Simulation summary

* PbCd2ZnSe4 (space group Pm), Pm order with 46% unlike pairs: DFT-HSE06 lattice constant a 7.929 Å, lattice constant b 4.276 Å, lattice constant c 7.002 Å, density 5.697 g/cm³, mean distance to the nearest neighbour 2.594 Å
* Sc2Ru4GaTl (space group P4/mmm): DFT-r2SCAN density of states within about 0.2 eV of the Fermi level 1.124 states/eV per atom